Calculated properties

When Sc on the Hf site (Sc_Hf) in tetragonal HfO2 is calculated with DD-RSH-CAM, the Δr(Sc) from the lattice site, q = +1 is 0.17 Å.